At the HSE06 hybrid DFT level, a Pt substitutional in diamond cubic silicon (ground-state structure at each charge state q) (remark: the spin is unsure) shows a defect level E(+1/0) − E$_v$, hydrostatic strain with ΔV/V₀ = -1.5% of 0.325 eV, a defect level E(+1/0) − E$_v$, hydrostatic strain with ΔV/V₀ = +1.5% of 0.341 eV, a charge transition level ε(+1/0) relative to the VBM at -2% biaxial strain in the (001) plane, most favorable defect orientation of 0.048 eV, a charge transition level ε(+1/0) relative to the VBM at +2% biaxial strain in the (001) plane, most favorable defect orientation of 0.110 eV, an ε(+1/0) − E$_{VBM}$ for the lowest-energy orientation under [110] uniaxial stress at -1% strain of 0.209 eV and an ε(+1/0) − E$_{VBM}$ for the lowest-energy orientation under [110] uniaxial stress at +1% strain of 0.260 eV.

According to HSE06 hybrid DFT, Si substituting for Al next to the Al vacancy in alpha-alumina (R-3c, no. 167) (ground-state structure at each charge state q) (remark: the supercell may bias an open shell's anisotropy; not checked against measurements) has a defect level E(-1/-2) − E$_v$, hydrostatic strain with ΔV/V₀ = -1.5% of 1.597 eV, a defect level E(-1/-2) − E$_v$, hydrostatic strain with ΔV/V₀ = +1.5% of 1.567 eV, a (-1/-2) charge transition level above the VBM at -2% biaxial strain in the (001) plane of 1.555 eV, a (-1/-2) charge transition level above the VBM at +2% biaxial strain in the (001) plane of 1.413 eV, an ε(-1/-2) − E$_{VBM}$ for the lowest-energy orientation under [100] uniaxial stress at -1% strain of 1.587 eV and an ε(-1/-2) − E$_{VBM}$ for the lowest-energy orientation under [100] uniaxial stress at +1% strain of 1.561 eV.

According to HSE06 hybrid DFT, the O vacancy next to the O vacancy in argutite (germanium dioxide) (ground-state structure at each charge state q) (remark: the supercell may bias an open shell's anisotropy; a charge isn't stable at this strain; not checked against measurements) has a defect level E(+2/+1) − E$_v$, hydrostatic strain with ΔV/V₀ = -1.5% of 3.071 eV, a (+2/+1) charge transition level above the VBM at -2% biaxial strain in the (001) plane of 3.053 eV and a (+2/+1) charge transition level above the VBM at -1% strain under uniaxial stress along [100] of 3.048 eV.

According to HSE06 hybrid DFT, Sb substituting for Zr in m-zirconia (ground-state structure at each charge state q) (remark: not checked against measurements) has a defect level E(+1/-1) − E$_v$, hydrostatic strain with ΔV/V₀ = -1.5% of 3.313 eV, a defect level E(+1/-1) − E$_v$, hydrostatic strain with ΔV/V₀ = +1.5% of 3.132 eV, a (+1/-1) charge transition level above the VBM at -2% biaxial strain in the (001) plane of 3.550 eV, a (+1/-1) charge transition level above the VBM at +2% biaxial strain in the (001) plane of 2.944 eV, a (+1/-1) charge transition level above the VBM at -1% strain under uniaxial stress along [100] of 3.277 eV and a (+1/-1) charge transition level above the VBM at +1% strain under uniaxial stress along [100] of 3.148 eV.